Computed values

OH-covered Cu₂O(100) (5.6 bridging OH per nm²), a model for native Cu oxide, reaction O-H* + Ru(tmm)(CO)3 → O-Ru(CO)3(tmm·H)* (Ru(tmm)(CO)3 = tricarbonyl(trimethylenemethane)ruthenium) at a full inhibitor layer of acetic acid (bound by AcOH + OH* → C2H3O2* + H2O; 5.6 per nm²), less one molecule per cell,, 10 Pa gas pressure, 1.43 nm² cell by transition-state theory on r2SCAN+rVV10 (remark: not checked against measurements; other bonds change too; the product can fall back, so it assumes a further step that takes 1 s; with estimated vibrations) => log₁₀ of the net reaction rate per surface site (s⁻¹) at 150 °C, side reactions ignored -19.9, log₁₀ of the net reaction rate per surface site (s⁻¹) at 250 °C, side reactions ignored -18.7, log₁₀ of the net reaction rate per surface site (s⁻¹) at 350 °C, side reactions ignored -17.9
NH₂/NH-terminated amorphous Si₃N₄ (4.3 NH₂/nm², 4.3 NH/nm²), reaction [C4H11O3Si]* + Ru(tmm)(CO)3 → [C4H11O3Si]Ru(tmm)(CO)2* + CO (Ru(tmm)(CO)3 = tricarbonyl(trimethylenemethane)ruthenium) at a full inhibitor layer of butyltrihydroxysilane (bound by Si(nBu)(OH)3 + NH2* → SiC4H11O3* + NH3; 3.4 per nm²), less one molecule per cell,, 10 Pa gas pressure, 1.16 nm² cell by transition-state theory on HSE06-D3(BJ)//r2SCAN+rVV10 (remark: not checked against measurements; its edge-sharing tetrahedra may be unusually reactive; one patch of a glass that a learned potential made; the reference layer relaxed to a lower form; the slab has a lower form; with estimated vibrations) => log₁₀ of the net reaction rate per surface site (s⁻¹) at 150 °C, side reactions ignored -15.8, log₁₀ of the net reaction rate per surface site (s⁻¹) at 250 °C, side reactions ignored -12.8, log₁₀ of the net reaction rate per surface site (s⁻¹) at 350 °C, side reactions ignored -10.7
non-crystalline SiO₂ with 4.1 surface OH groups per square nanometer, reaction O-H* + Ru(acac)2(CO)2 → O-Ru(acac)(CO)2* + Hacac (Ru(acac)2(CO)2 = bis(acetylacetonato)dicarbonylruthenium) at a full inhibitor layer of (dimethylamino)trimethylsilane (bound by SiMe3(NMe2) + H* → SiC3H9* + C2H7N; 2.8 per nm²), less one molecule per cell,, 10 Pa gas pressure, 1.45 nm² cell by transition-state theory on r2SCAN+rVV10 (remark: not checked against measurements; crowded by its periodic images; from a constrained structure, not a true saddle; one patch of a glass that a learned potential made; the slab has a lower form; the top may be a constrained point on the way into the layer; with estimated vibrations) => log₁₀ of the net reaction rate per surface site (s⁻¹) at 150 °C, side reactions ignored -13.6, log₁₀ of the net reaction rate per surface site (s⁻¹) at 250 °C, side reactions ignored -11.7, log₁₀ of the net reaction rate per surface site (s⁻¹) at 350 °C, side reactions ignored -10.4
bare W(110) surface, reaction C4H7O* + H2O → butanal + OH* at a full inhibitor layer of butanal (bound by butanal → C4H7O* + ½ H2; 4.0 per nm²), 10 Pa gas pressure, 1.48 nm² cell by transition-state theory on rev-vdW-DF2//r2SCAN+rVV10 (remark: r2SCAN+rVV10 missed its lab check on layers' densities and losses; a higher saddle may lie on the way; other bonds change too; the loss may only thin the layer) => log₁₀ of the net reaction rate per surface site (s⁻¹) at 150 °C, side reactions ignored -8.9, log₁₀ of the net reaction rate per surface site (s⁻¹) at 250 °C, side reactions ignored -7.1, log₁₀ of the net reaction rate per surface site (s⁻¹) at 350 °C, side reactions ignored -5.9, log₁₀ of the net reaction rate per surface site (s⁻¹) at 450 °C, side reactions ignored -5.0
non-crystalline HfO₂ with 6.7 surface OH groups per square nanometer, reaction O-H* + Hf(OtBu)4 → O-Hf(OtBu)3* + tBuOH (Hf(OtBu)4 = tetrakis(tert-butoxo)hafnium) at a full inhibitor layer of ethanol (bound by EtOH + OH* → C2H5O* + H2O; 5.9 per nm²), 10 Pa gas pressure, 1.19 nm² cell by transition-state theory on rev-vdW-DF2//r2SCAN+rVV10 (remark: not checked against measurements; a lower path may exist; crowded by its periodic images; from a constrained structure, not a true saddle; one patch of a glass that a learned potential made; the final products' energy is unknown; with estimated vibrations) => log₁₀ of the net reaction rate per surface site (s⁻¹) at 150 °C, side reactions ignored -68.5, log₁₀ of the net reaction rate per surface site (s⁻¹) at 250 °C, side reactions ignored -57.0, log₁₀ of the net reaction rate per surface site (s⁻¹) at 350 °C, side reactions ignored -49.2
non-crystalline Al₂O₃ with 7.2 surface OH groups per square nanometer, reaction BuNH2 → C4H10N* + H* (by N-H scission; BuNH2 = butylamine), 10 Pa gas pressure, 1.11 nm² cell by transition-state theory on HSE06-D3(BJ)//r2SCAN+rVV10 (remark: r2SCAN+rVV10 missed its lab check on sticking probabilities; one patch of a glass that a learned potential made; the product can fall back, so it assumes a further step that takes 1 s; the slab has a lower form; with estimated vibrations) => log₁₀ of the net reaction rate per surface site (s⁻¹) at 150 °C, side reactions ignored -15.4, log₁₀ of the net reaction rate per surface site (s⁻¹) at 250 °C, side reactions ignored -12.5, log₁₀ of the net reaction rate per surface site (s⁻¹) at 350 °C, side reactions ignored -12.0, log₁₀ of the net reaction rate per surface site (s⁻¹) at 450 °C, side reactions ignored -12.3
bare Ru(0001) surface, reaction Ru(tmm)(CO)3 → C7H5O3Ru* + H* (by C-H scission; Ru(tmm)(CO)3 = tricarbonyl(trimethylenemethane)ruthenium) at a full inhibitor layer of 1-hexyne (bound by BuCCH → C6H9* + ½ H2; 6.3 per nm²), less one molecule per cell,, 10 Pa gas pressure, 1.57 nm² cell by transition-state theory on optB88-vdW//r2SCAN+rVV10 (remark: not checked against measurements; assumes that the H is carried off; with estimated vibrations) => log₁₀ of the net reaction rate per surface site (s⁻¹) at 150 °C, side reactions ignored -27.6, log₁₀ of the net reaction rate per surface site (s⁻¹) at 250 °C, side reactions ignored -22.6, log₁₀ of the net reaction rate per surface site (s⁻¹) at 350 °C, side reactions ignored -19.1
hydroxylated m-ZrO₂(1̄11) with 4.5 bridging OH/nm², reaction OH* + aniline → NHPh* + H2O, 10 Pa gas pressure, 1.33 nm² cell by transition-state theory on ωB97M-V//r2SCAN+rVV10 (remark: r2SCAN+rVV10 missed its lab check on sticking probabilities; includes a rearrangement of the surface) => log₁₀ of the net reaction rate per surface site (s⁻¹) at 150 °C, side reactions ignored -1.8, log₁₀ of the net reaction rate per surface site (s⁻¹) at 250 °C, side reactions ignored 1.7, log₁₀ of the net reaction rate per surface site (s⁻¹) at 350 °C, side reactions ignored 3.3, log₁₀ of the net reaction rate per surface site (s⁻¹) at 450 °C, side reactions ignored 3.3
clean TiN (100) facet, reaction [C5H7O2]* + TiCl4 → Cl* + [C5H7O2]TiCl3* at a full inhibitor layer of acetylacetone (enol) (bound by Hacac → C5H7O2* + ½ H2; 3.4 per nm²), less one molecule per cell,, 10 Pa gas pressure, 1.78 nm² cell by transition-state theory on rev-vdW-DF2//r2SCAN+rVV10 (remark: not checked against measurements; from a constrained structure, not a true saddle; the adsorbed precursor is ionized, so this holds only at about one per cell; the product can fall back, so it assumes a further step that takes 1 s; with estimated vibrations) => log₁₀ of the net reaction rate per surface site (s⁻¹) at 150 °C, side reactions ignored -2.7, log₁₀ of the net reaction rate per surface site (s⁻¹) at 250 °C, side reactions ignored -4.8, log₁₀ of the net reaction rate per surface site (s⁻¹) at 350 °C, side reactions ignored -6.1
non-crystalline Ta₂O₅ with 4.7 surface OH groups per square nanometer, reaction Hf(NMe2)4 → HfC8H24N4(H2)* (in which the surface's O-H bond parts, with what it took from the surface in brackets; Hf(NMe2)4 = tetrakis(dimethylamido)hafnium), 10 Pa gas pressure, 1.27 nm² cell by transition-state theory on ωB97M-V//r2SCAN+rVV10 (remark: r2SCAN+rVV10 missed its lab check on sticking probabilities; no saddle was found; one patch of a glass that a learned potential made; the product can fall back, so it assumes a further step that takes 1 s; the slab has a lower form) => log₁₀ of the net reaction rate per surface site (s⁻¹) at 150 °C, side reactions ignored 4.1, log₁₀ of the net reaction rate per surface site (s⁻¹) at 250 °C, side reactions ignored 4.1, log₁₀ of the net reaction rate per surface site (s⁻¹) at 350 °C, side reactions ignored 3.8, log₁₀ of the net reaction rate per surface site (s⁻¹) at 450 °C, side reactions ignored 0.9
bare Cu(111) surface, reaction RuO4 → RuO3* + O* at a full inhibitor layer of butylamine (bound by BuNH2 → C4H10N* + ½ H2; 6.1 per nm²), 10 Pa gas pressure, 1.48 nm² cell by transition-state theory on r2SCAN+rVV10 (remark: not checked against measurements; from a constrained structure, not a true saddle; the adsorbed precursor is ionized, so this holds only at about one per cell; the rate leaves out the wait in a deeper state, so may be far too fast; the top may be a constrained point on the way into the layer; with estimated vibrations) => log₁₀ of the net reaction rate per surface site (s⁻¹) at 150 °C, side reactions ignored -5.6, log₁₀ of the net reaction rate per surface site (s⁻¹) at 250 °C, side reactions ignored -4.5, log₁₀ of the net reaction rate per surface site (s⁻¹) at 350 °C, side reactions ignored -3.6